[r²SCAN] TiFeCo2 (Fm-3m) (remark: doubtful: it includes the strain energy of another functional's geometry): ΔE_mix vs. Pm-3m TiCo and Pm-3m FeCo = 9.882 meV/atom